Computed values

## Eu3Mg4Y (space group #123)
PBEsol results
density ρ: 4.537 g cm⁻³
⟨d_NN⟩: 3.350 angstrom
a-axis lattice constant: 3.888 angstrom
c: 15.55 angstrom
⟨d⟩ from the Eu site to its 14 NNs: 3.615 angstrom

## LiO2Sb (space group #11)
r2SCAN+D3(BJ) results
volume per atom: 14 Å^3/atom

## Mg2Sn2P3As (space group C2)
LDA results
conduction-band effective mass: 0.11 mₑ

## CeFeSi (space group #129), +0.75% biaxial strain parallel to (001)
PBEsol results
magnetic moment per atom: 0.1 μB per atom

## TiNi4Al3 (space group I4/mmm)
PBEsol results
ΔH_f: -0.7 eV per atom

## SrSnSe3 (space group Pm-3m)
PBEsol results
density of states within about 0.2 eV of the Fermi energy: 0.492 states/eV per atom

## wakefieldite (O4VY), -1% biaxial strain parallel to (100)
PBEsol results
conduction-band effective mass: 1.09 mₑ

## SrSc2HfO6 (space group R-3)
PBEsol results
volume per atom: 14 Å^3/atom

## Ru5Co2Ni5 (space group C2/m)
r²SCAN results
calculated bandgap energy: 0.0 eV

## Co7Cu (space group Imm2)
MACE-MPA-0 (machine-learned potential) results
ΔH_f: 0.1 eV per atom

## O2Si (space group #4), +4.5% shear deformation between [100] and [010]
WC results
calculated bandgap energy: 5.8 eV
experiment: unstrained O2Si (quartz, P3121): band gap 9.0 eV (approximate)

## TiNbSb (space group I4mm)
r2SCAN+rVV10 results
remark: doubtful: it includes the strain energy of another functional's geometry
ΔH_f: -0.4 eV per atom

## C6H8Tl2O4 (space group P-1)
r2SCAN+D3(BJ) results
total (electronic + ionic) dielectric constant: 6

## Al2MnO6Sn (space group #146)
HSE06 results
a-axis lattice constant: 5.066 angstrom
c: 13.40 angstrom
density ρ: 5.413 g cm⁻³
⟨d_NN⟩: 1.912 angstrom

## Ca2IrO6Ru (space group #12)
mBEEF results
magnetic moment per atom: 0.2 μB per atom

## F6Fr2Ni (space group #225), +0.75% biaxial strain parallel to (001)
BEEF-vdW results
remark: doubtful
conduction-band effective mass: 4.80 mₑ

## B2Ni2PdRu (space group #42), -1.6% biaxial strain parallel to (010)
PBEsol results
strain energy E_s: 7.228 meV/atom
average of the two in-plane principal stresses (tension taken as positive): -7.487 GPa

## Al3AsInPSb2 (space group #24)
evGW0@r2SCAN results
calculated bandgap energy: 1.7 eV

## Ag2Au3Zn (space group #65), uniaxial strain ε = -0.5% along [100]
PBEsol results
volume per atom: 16 Å^3/atom

## InPPd2Zr2 (space group #122)
PBEsol results
remark: doubtful
conduction-band effective mass: 0.48 mₑ

## CdS3Zn2 (space group #36)
HSE06 results
calculated lowest direct band-gap energy E_dir: 2.863 eV

## As2Br3Fe2N3 (space group #1)
TPSSh results
magnetic moment per atom: 0.0 μB per atom

## CrHfN4Ti2 (space group #160), 8 GPa
vdW-DF results
density of states within about 0.2 eV of the Fermi energy: 0.318 states/eV per atom
spin polarization near the Fermi level: -24.25 %
maximum local spin moment: 2.128 μB

## MnNb2S4Se2 (space group #156), (10-10)-layered antiferromagnetic order
rVV10 results
remark: doubtful
magnetic moment per atom: 0.0 μB per atom

## GaN2Sb (space group #164)
SevenNet-l3i5 (machine-learned potential) results
volume per atom: 13 Å^3/atom

## Cu3SbSn2 (space group #123)
TM results
reflectance (589 nm): 78.42 %
imaginary refractive index (589 nm): 5.081
refractive index n (λ = 193 nm): 0.613
imaginary refractive index (193 nm): 2.254

## Zr3PtPdNiAl3 (space group P-6)
TPSS results
density of states within about 0.4 eV of the Fermi energy: 0.507 states/eV per atom

## O10Sn3Sr4 (space group #139)
rigid-ion Morse (force field) results
remark: without LO-TO splitting
top zone-centre optical mode: 732 cm-1

## 2H-ScCuO2 (space group P63/mmc), +1.5% shear strain between [11-20] and [1-100]
GLLB-SC results
calculated bandgap energy: 4.4 eV
experiment: unstrained ScCuO2 (phase not stated): optical gap 3.3 eV

## Mn2NRh (space group #187)
r²SCAN results
calculated bandgap energy: 0.0 eV

## CoScTa (space group #125), in the TaNbCo lattice
r²SCAN results
⟨d_NN⟩: 2.532 angstrom
⟨d⟩ from the Sc site to its 15 NNs: 3.006 angstrom

## O8U3 (space group #65), +2.25% biaxial strain parallel to (010)
r²SCAN results
remark: doubtful
density of states within about 0.4 eV of the Fermi energy: 0.560 states/eV per atom
spin polarization near the Fermi level: 99.10 %